Calculated properties

1. Sn4SSeTe2 (Pm, #6): LDA (remark: doubtful: the gap is so narrow that the bands may be crossed or inverted) calculated direct gap Eg,dir 0.201 eV
2. Ba2HfTiO6 (Fm-3m, #225): PBEsol mean atomic volume 13.4 Å³ per atom